First-principles data

compound; symmetry; case; method; remark; result
MgZn5O6; P-4m2; +1.5% [100] uniaxial strain; PBE; -; cell volume per atom 12 A^3/atom
LaLuY2O6; Pm; -; LDA; -; directional harmonic mean hole mass ⟨1/mh*⟩⁻¹ 1.072 m0
PbSn4Se5; I4/mmm; ε_biax = +2.4% in the (001) plane; PBE; -; ⟨σ∥⟩ (tension positive) 2.631 GPa
SrMg2In; P4/mmm; -; PET-MAD-S 1.6 (machine-learned potential); doubtful: it relaxed to a cell whose proportions differ from the given one's by over 8%; bulk modulus 30 GPa
Al4Se3S; P3m1; -; LDA; -; bulk modulus 32 GPa
Mg3Na2P2S; P4/mmm; ε_biax = -1.6% in the (001) plane; PBEsol; without LO-TO splitting; ω_max(Γ) 389 cm^-1
In2Al3PSb4; R3m; -; PBE; -; "density ρ 4.505 g/cm³; average nearest-neighbor distance 2.642 Å; lattice constant a 4.414 Å; cell length c 54.29 Å; d_avg (Al site to first-shell neighbours) 2.634 Å"
PtSiCSn; R3m; at the lattice parameters of PbSiCSn; rev-vdW-DF2; -; "average nearest-neighbor distance 2.123 Å; avg. NN distance at the Pt site (7 neighbors) 3.072 Å"